First-principles data

Formula & Space group & Case & Method & Remark & Formation energy [eV per atom] \\
\hline
rhombohedral BeCs₄As₂ & R3̄m, #166 & - & DFT-LDA & - & -0.45 \\
TiAg2F8 & P-3m1 & - & DFT (PBEsol) & - & -2.07 \\
orthorhombic In₃Hf₂Mg & Cmmm, #65 & - & DFT (r2SCAN) & - & -0.25 \\
monoclinic BiYO₄ & P2/c, #13 & - & DFT (r2SCAN) & - & -2.21 \\
rhombohedral SbAt₃ & R3̄, #148 & free-standing 2D crystal, 1 ML & rVV10 & - & -0.30 \\
tetragonal Ir₂LaGeSi & I4mm, #107 & - & r2SCAN+SOC & doubtful: it includes the strain energy of another functional's geometry & -0.98 \\
tetragonal Al₄Cu₂Fe & I4/mmm, #139 & - & DFT (r2SCAN) & - & -0.18 \\
CsRb2Ag3P2 & R-3m & - & DFT (PBEsol) & - & -0.33 \\
monoclinic Ni₅S₈ & C2/m, #12 & - & hybrid DFT (HSE06) & doubtful: it includes the strain energy of another functional's geometry & -0.31 \\
AgCuTl2Cl6 & I4/mmm & - & DFT (PBEsol) & - & -0.73 \\
monoclinic ZrCl₂I₂ & C2/c, #15 & - & PET-OMat-S+D3(BJ) (machine-learned potential) & - & -1.67 \\
orthorhombic PtPdLa₂Mg₄ & Amm2, #38 & - & DFT-LDA & doubtful: it includes the strain energy of another functional's geometry & -0.59 \\
cubic Cu₃Ti₃O & Fd3̄m, #227 & - & r2SCAN-L & doubtful: it includes the strain energy of another functional's geometry & -0.87 \\
monoclinic AuCu₅Mg₈Ge₂ & C2/m, #12 & - & DFT (PBEsol) & - & -0.15 \\
monoclinic TiZrHfSe₆ & Cm, #8 & - & r2SCAN+rVV10 & doubtful: it includes the strain energy of another functional's geometry & -1.46 \\
orthorhombic InScSe₃ & Cmc2₁, #36 & - & PET-MAD-S 1.6+D3(BJ) (machine-learned potential) & - & -1.28 \\
monoclinic W₂S₃Se & P2₁/m, #11 & - & PET-MAD-S 1.6+D3(BJ) (machine-learned potential) & - & -0.91 \\
monoclinic In₂AuPd₈ & C2/m, #12 & - & SG4 & doubtful: it includes the strain energy of another functional's geometry & -0.32 \\
LaVO3 & Pnma & - & hybrid DFT (HSE06) & not the ground state; doubtful: it includes the strain energy of another functional's geometry & -3.25 \\
Sn2PtS6 & C2/m & - & MACE-MPA-0+D3(BJ) (machine-learned potential) & - & -0.52 \\
La4Au2Ag3 & P-3m1 & - & BLYP & doubtful: it includes the strain energy of another functional's geometry & -0.48 \\
monoclinic V₃Ba₂O₉ & P2₁, #4 & - & hybrid DFT (HSE06) & doubtful: it includes the strain energy of another functional's geometry & -2.85 \\
tetragonal Al₃Co₂Ru & P4/mmm, #123 & - & hybrid DFT (HSE06) & doubtful: it includes the strain energy of another functional's geometry & -0.58 \\
tetragonal ZrTiCrN₃ & I4mm, #107 & - & r2SCAN+rVV10 & doubtful: it includes the strain energy of another functional's geometry & -1.57 \\